First-principles data

Task: estimate the r2SCAN result for tetragonal SrPd$_4$As$_2$ (P4$_2$/mnm, #136).
Answer: bulk modulus 120 GPa

Q: What does r2SCAN+rVV10 give for triclinic C$_9$H$_3$F$_5$O$_2$ (P-1, #2)?
A: The bulk modulus is 14 GPa.

Task: estimate the r2SCAN result for ZnGa2Al3 (P-1).
Answer: bulk modulus 78 GPa

Task: estimate the r2SCAN result for CsMoO2(PO4) (Fddd).
Answer: bulk modulus 50 GPa

Task: estimate the r2SCAN+rVV10 result for tetragonal MgGa$_2$Te$_4$ (I-4, #82).
Answer: bulk modulus 32 GPa

Task: estimate the r2SCAN result for monoclinic copper hydrogen selenite (P2$_1$/c, #14).
Answer: bulk modulus 34 GPa

Q: What does r2SCAN+U give for Cr3B7O13Cl (F-43c)?
A: The bulk modulus is 171 GPa.

Task: estimate the r2SCAN result for hexagonal YNbB$_4$ (P6/mmm, #191).
Answer: bulk modulus 225 GPa

Task: estimate the r2SCAN result for elpasolite dipotassium sodium aluminum hexafluoride.
Answer: bulk modulus 54 GPa

Task: estimate the r2SCAN+U result for orthorhombic Mg$_{14}$CoAlO$_{16}$ (Pmmm, #47).
Answer: bulk modulus 169 GPa

Q: What does r2SCAN give for LaSc5Ru4 (P4/mmm)?
A: The bulk modulus is 92 GPa.

Task: estimate the r2SCAN result for tetragonal ScNiC (P4$_2$/mmc, #131).
Answer: bulk modulus 162 GPa

Task: estimate the r2SCAN result for Sc4GaN3 (P63/mmc).
Answer: bulk modulus 151 GPa

Q: What does r2SCAN give for orthorhombic Sc$_6$Pd$_5$Cu (Immm, #71)?
A: The bulk modulus is 117 GPa.

Task: estimate the r2SCAN result for orthorhombic ScIrSi$_2$ (Pnma, #62).
Answer: bulk modulus 161 GPa

Task: estimate the r2SCAN result for Ca4AsNSe (I4mm).
Answer: bulk modulus 58 GPa

Q: What does r2SCAN+rVV10 give for orthorhombic SrB$_2$Se$_6$ (Cmce, #64)?
A: The bulk modulus is 29 GPa.

Task: estimate the r2SCAN result for tetragonal Sr$_2$Pt$_4$Si$_3$Sb (P-4m2, #115).
Answer: bulk modulus 120 GPa

Task: estimate the r2SCAN result for MnCrVSe4 (Cm).
Answer: bulk modulus 70 GPa

Task: estimate the r2SCAN+rVV10 result for orthorhombic GeSbSe (Pnna, #52).
Answer: bulk modulus 24 GPa

Q: What does r2SCAN give for cubic ScRhAgIn (F-43m, #216)?
A: The bulk modulus is 126 GPa.

Task: estimate the r2SCAN result for trigonal Hf$_2$Co$_3$CuAl$_2$ (P3m1, #156).
Answer: bulk modulus 143 GPa

Q: What does r2SCAN give for tetragonal Zr$_6$ZnGa (P4/mmm, #123)?
A: The bulk modulus is 100 GPa.

Task: estimate the r2SCAN result for monoclinic La$_5$Ir$_2$Zn$_5$ (C2/m, #12).
Answer: bulk modulus 56 GPa

Q: What does r2SCAN give for tetragonal LaMg$_{12}$ (I4/mmm, #139)?
A: The bulk modulus is 40 GPa.

Q: What does r2SCAN give for Hf2In3 (P4/m)?
A: The bulk modulus is 99 GPa.

Task: estimate the r2SCAN result for orthorhombic tellurium(VI) oxide (Pnna, #52).
Answer: bulk modulus 87 GPa

Q: What does r2SCAN give for monoclinic Li$_4$PdSnO$_6$ (C2, #5)?
A: The bulk modulus is 105 GPa.

Task: estimate the r2SCAN result for BaCu3 (R-3m).
Answer: bulk modulus 57 GPa

Q: What does r2SCAN give for monoclinic Sc$_8$Cu$_2$Au (C2/m, #12)?
A: The bulk modulus is 69 GPa.

Q: What does r2SCAN give for NbFeIrPt (I-4m2)?
A: The bulk modulus is 253 GPa.

Q: What does r2SCAN give for LaNi2In2 (C2/m)?
A: The bulk modulus is 84 GPa.